amorphous Si3N4 with surface densities of 4.3 NH2 and 4.3 NH per nm², reaction N-H* + Hf(NMe2)4 → N-Hf(NMe2)3* + HNMe2 (Hf(NMe2)4 = tetrakis(dimethylamido)hafnium) at a full inhibitor layer of trichloro(propyl)silane (bound by Si(nPr)Cl3 + H* → SiC3H7Cl2* + HCl; 2.6 per nm²), 1.16 nm² periodic slab, gas held at 10 Pa by transition-state theory on rev-vdW-DF2//r²SCAN+rVV10 (remark: not checked against measurements; an unconfirmed saddle; its edge-sharing tetrahedra may be unusually reactive; one patch of a glass that a learned potential made; the slab has a lower form; with estimated vibrations) → Arrhenius activation energy of the reaction from the adsorbed state at 250 °C 2.50 eV, log10 of the rate constant from the adsorbed state in s⁻¹ at 250 °C -15.5, log10 of the rate constant of the reverse reaction in s⁻¹ at 250 °C 8.6, log10 γ (γ = reaction probability per collision) at 250 °C -29.1
amorphous SiO2 surface with an OH density of 4.1 nm⁻², reaction O-H* + Hf(OtBu)4 → O-Hf(OtBu)3* + tBuOH (Hf(OtBu)4 = tetrakis(tert-butoxo)hafnium) at a full inhibitor layer of trimethoxy(propyl)silane (bound by Si(nPr)(OMe)3 + H* → SiC5H13O2* + CH4O; 2.8 per nm²), 1.45 nm² periodic slab, gas held at 10 Pa by transition-state theory on ωB97M-V//r²SCAN+rVV10 (remark: not checked against measurements; from a constrained structure, not a true saddle; one patch of a glass that a learned potential made; the slab has a lower form; with estimated vibrations) → Arrhenius activation energy of the reaction from the adsorbed state at 250 °C 4.22 eV, log10 of the rate constant from the adsorbed state in s⁻¹ at 250 °C -31.9, log10 γ (γ = reaction probability per collision) at 250 °C -44.1
amorphous HfO2 surface with an OH density of 6.7 nm⁻², reaction [C6H5N]H* + HfCp2Me2 → [C6H5N]Hf(C5H5)2Me* + CH4 (HfCp2Me2 = bis(cyclopentadienyl)dimethylhafnium) at a full inhibitor layer of aniline (bound by aniline + OH* → C6H6N* + H2O; 4.2 per nm²), less one molecule per cell,, 1.19 nm² periodic slab, gas held at 10 Pa by transition-state theory on optB88-vdW//r²SCAN+rVV10 (remark: not checked against measurements; one patch of a glass that a learned potential made; with estimated vibrations) → Arrhenius activation energy of the reaction from the adsorbed state at 250 °C 1.65 eV, log10 of the rate constant from the adsorbed state in s⁻¹ at 250 °C -5.0, log10 of the rate constant of the reverse reaction in s⁻¹ at 250 °C 0.6, log10 γ (γ = reaction probability per collision) at 250 °C -14.6
amorphous Al2O3 with 7.2 OH per nm², reaction O-H* + MoO2Br2 → O-MoO2Br* + HBr at a full inhibitor layer of acetic acid (bound by AcOH + OH* → C2H3O2* + H2O; 5.4 per nm²), 1.11 nm² cell, gas at 10 Pa by transition-state theory on ωB97M-V//r²SCAN+rVV10 (remark: not checked against measurements; one patch of a glass that a learned potential made; the reference layer relaxed to a lower form; the slab has a lower form; with estimated vibrations) → Arrhenius activation energy of the reaction from the adsorbed state at 400 °C 1.98 eV, log10 of the rate constant from the adsorbed state in s⁻¹ at 400 °C -1.6, log10 γ (γ = reaction probability per collision) at 400 °C -11.4
clean W(110), reaction Mo(PhEt)2 → C16H19Mo* + H* (by C-H scission; Mo(PhEt)2 = bis(ethylbenzene)molybdenum) at a full inhibitor layer of trimethoxy(propyl)silane (bound by Si(nPr)(OMe)3 → SiC5H13O2* + CH2O* + ½ H2; 2.0 per nm²), 1.48 nm² periodic slab, gas held at 10 Pa by transition-state theory on rev-vdW-DF2//r²SCAN+rVV10 (remark: not checked against measurements; the inhibitors move aside, over an unknown barrier; with estimated vibrations) → Arrhenius activation energy of the reaction from the adsorbed state at 250 °C 2.03 eV, log10 of the rate constant from the adsorbed state in s⁻¹ at 250 °C -7.9, log10 of the rate constant of the reverse reaction in s⁻¹ at 250 °C 7.6, log10 γ (γ = reaction probability per collision) at 250 °C -20.1
Ru(0001)-(2×2)-O (0.25 ML, hcp sites), reaction Ru(dmbd)(CO)3 → Ru(dmbd)(CO)2* + CO* (Ru(dmbd)(CO)3 = tricarbonyl(2,3-dimethylbutadiene)ruthenium), 1.01 nm² periodic slab, gas held at 10 Pa by transition-state theory on optB88-vdW//r²SCAN+rVV10 (remark: r2SCAN+rVV10 missed its lab check on sticking probabilities) → Arrhenius activation energy of the reaction from the adsorbed state at 250 °C 0.28 eV, log10 of the rate constant from the adsorbed state in s⁻¹ at 250 °C 10.4, log10 of the rate constant of the reverse reaction in s⁻¹ at 250 °C 7.4, log10 of the forward turnover frequency in s⁻¹ at 250 °C, neglecting the reverse reaction 4.1
clean Mo(110), reaction Mo(NtBu)2(NMe2)2 → Mo(NtBu)(NMe2)2* + NtBu* (Mo(NtBu)2(NMe2)2 = bis(tert-butylimido)bis(dimethylamido)molybdenum) at a full inhibitor layer of acetic acid (bound by AcOH → C2H3O* + O* + ½ H2; 3.9 per nm²), less one molecule per cell,, 1.54 nm² periodic slab, gas held at 10 Pa by transition-state theory on optB88-vdW//r²SCAN+rVV10 (remark: not checked against measurements; from a constrained structure, not a true saddle; the inhibitors move aside, over an unknown barrier; with estimated vibrations) → Arrhenius activation energy of the reaction from the adsorbed state at 250 °C 1.76 eV, log10 of the rate constant from the adsorbed state in s⁻¹ at 250 °C -7.4, log10 of the rate constant of the reverse reaction in s⁻¹ at 250 °C -5.3, log10 γ (γ = reaction probability per collision) at 250 °C -14.3
clean Cu(111), reaction HfCl4 → HfCl3* + Cl* at a full inhibitor layer of 1,2,4-triazole (bound by triazole → C2H2N3* + ½ H2; 5.4 per nm²), 1.48 nm² periodic slab, gas held at 10 Pa by transition-state theory on optB88-vdW//r²SCAN+rVV10 (remark: not checked against measurements; from a constrained structure, not a true saddle; the inhibitors move aside, over an unknown barrier; with estimated vibrations) → Arrhenius activation energy of the reaction from the adsorbed state at 250 °C 0.47 eV, log10 of the rate constant from the adsorbed state in s⁻¹ at 250 °C 8.6, log10 of the rate constant of the reverse reaction in s⁻¹ at 250 °C 7.0, log10 of the forward turnover frequency in s⁻¹ at 250 °C, neglecting the reverse reaction 4.1